Sr₂MnPt₃Si₄ (C222, #21), Co at the Pt position (4-fold site), site fraction 1/9; PET-OMat-S (machine-learned potential); substitutional energy: 1.3 eV
La3Al2I2 (P-1), neutral Al-on-I antisite (next to 1 I and 4 La), 28-atom cell, from the pure elements; PET-MAD-S 1.6 (machine-learned potential); formation energy E_f: 4.0 eV
Zn₃Ta₂O₈ (C2/c, #15), Cu at the Zn position (site 2 of 2), site fraction 1/6; GGA-PBEsol; M_tot per cell: 1 μB; largest local magnetic moment (spin contribution): 0.596 μB
stibnite Sb₂S₃ (Pnma, #62), As at the S position (3-fold site), site fraction 1/24; HSE06+D3(BJ) (remark: doubtful: it includes the strain energy of another functional's geometry); substitutional energy: 1.9 eV
V3Ir (Fm-3m), (110) surface, 10.5 Å film; HISS+SOC; theoretical band-gap energy: 0.0 eV; vs expt.: bulk V3Ir (A15, Pm-3n): band gap = 0 eV (a metal, no gap)
BiSbSe₂Te (R3m, #160); PBEsol+D3; electron effective mass: 0.13 m₀
Mo₂Se₃Te (P2/m, #10); rev-vdW-DF2; atomic volume: 22 Å3/atom
Ca2PtGe2 (C2/m), neutral Ca vacancy (11-fold site), 30-atom cell, from the pure elements; r²SCAN; formation energy E_f: 3.3 eV
Pt₅Al (P4/mmm, #123), neutral Al vacancy defect, Al-rich case, periodic cell with 54 atoms; mBEEF (remark: doubtful: it includes the strain energy of another functional's geometry); formation energy E_f: 3.1 eV
BaSeAsPO₈ (Cm, #8); r²SCAN; heat of formation: -1.8 eV per atom
AlB2-type ScB2 (P6/mmm), Mn substituting for Sc, 1 in 8; GGA-PBEsol (remark: doubtful); M_tot per cell: 0.547 μB
B5P2AsSb2 (C2); r²SCAN; lattice constant a: 10.86 angstrom; b-axis lattice constant: 4.866 angstrom; c lattice constant: 7.677 angstrom
AgCu (R3̄m, #166), (112̄0) surface, 5.5 Å thick film; PET-MAD-S 1.6 (machine-learned potential); surface energy σ: 1.3 J/m^2
Al₆NAsSb₄ (C2, #5), Te at the Sb position (site 1 of 4), 12.5% Te-doped; GGA-PBEsol; mean density of states in a window of roughly ±0.4 eV centred on E_F: 0.144 states/eV per atom
VCo₃Ni₂ (C2/m, #12); GGA-PBEsol (remark: doubtful); net magnetic moment μ: 0.5 μ_B/atom
TiV₂NbO₈ (Cmm2, #35); r²SCAN; lattice constant a: 6.483 angstrom; b-axis lattice constant: 6.545 angstrom; c lattice constant: 5.937 angstrom
Pb₃CdS₂Te₂ (Pm, #6), Ga at the Cd position, site fraction 1/4; r²SCAN; substitutional energy: 0.7 eV
PbHfO3 (C2/m); HSE; lattice constant a: 11.02 angstrom; b-axis lattice constant: 3.993 angstrom; c lattice constant: 7.008 angstrom; calculated density: 9.410 g/cm^3; mean nearest-neighbour (NN) spacing: 2.086 angstrom; conventional unit-cell parameter β: 96.98 deg
RbKSr₂I₆ (R3, #146); DD-RSH-CAM; theoretical widest gap in the density of states around E_F: 6.492 eV; theoretical highest occupied to lowest unoccupied eigenvalue gap: 6.492 eV
In4Al4P5Sb3 (Pm), Ge substituting for P (site 4 of 5), 1 in 10; LDA; theoretical highest occupied to lowest unoccupied eigenvalue gap: 0.000 eV
Ga₇Te₁₀ (R32, #155), Cd at the Te position (site 1 of 5), site fraction 1/20; LDA (remark: doubtful: it includes the strain energy of another functional's geometry); substitutional energy: 2.0 eV
Sc₃AuAl₂ (P4/mmm, #123), (110) surface, 12.0 Å thick film; HSE; mean density of states in a window of roughly ±0.2 eV centred on E_F: 0.468 states/eV per atom
fluorite-type BaF₂, neutral Ba self-interstitial, Ba-rich case, periodic cell with 24 atoms; PET-OMat-S+D3(BJ) (machine-learned potential); formation energy E_f: 3.3 eV
Ba₂LaFeO₆ (Fm3̄m, #225), neutral Ba vacancy defect, periodic cell with 30 atoms; PBEsol+DMFT (remark: not the ground state); largest lasting magnetic moment of any d shell in the paramagnetic regime: 2.851 μB; largest instantaneous d-shell moment m_inst: 3.123 μB
ScNb₂B₆ (P6/mmm, #191); EV93; mean density of states in a window of roughly ±0.2 eV centred on E_F: 0.220 states/eV per atom
MoW₂Pt₁₂ (I4/m, #87); PET-MAD-S 1.6 (machine-learned potential); bulk modulus B_0: 254 GPa
MgAg2GaF7 (Imma), Cl substituting for F (next to 1 Ga), 1 in 28; r²SCAN+D4; substitutional energy: 1.6 eV
In₂AuCoSb₂ (R3̄m, #166), (112̄0) surface, 8.9 Å thick film; r²SCAN; surface energy σ: 0.7 J/m^2
VMo (Pm3̄m, #221), (110) surface, 8.6 Å thick film; r²SCAN; mean density of states in a window of roughly ±0.2 eV centred on E_F: 0.884 states/eV per atom
Hf₂Ni₉Al (P4/mmm, #123), Fe at the Ni position (site 3 of 4), site fraction 1/36; r²SCAN; substitutional energy: 1.0 eV
LaN₂ (I4/mmm, #139), neutral La self-interstitial, periodic cell with 24 atoms; GGA-PBEsol; mean density of states in a window of roughly ±0.4 eV centred on E_F: 0.461 states/eV per atom
W₇Mo (Im3̄m, #229), neutral Mo vacancy defect, periodic cell with 32 atoms; HSE; mean density of states in a window of roughly ±0.4 eV centred on E_F: 0.351 states/eV per atom